At the r²SCAN level, HfZrPt₂AlBi [I4̄] (+2% uniaxial deformation along [001]) shows a V/N of 21 Å³/atom. At the HSE06 level, AgCu$_2$In$_5$ [#8] (-2.4% biaxial strain in the (001) plane) shows a calculated bandgap of 0.0 eV. At the HSE06 level, TaCo$_3$ [#194] shows an E$_f$ of 0.3 eV per atom. According to optB88-vdW, C$_9$H$_{11}$ClN$_2$O [#2] (at 1.5 GPa) (remark: doubtful) has a directionally averaged hole effective mass (harmonic mean) of 1.729 mₑ.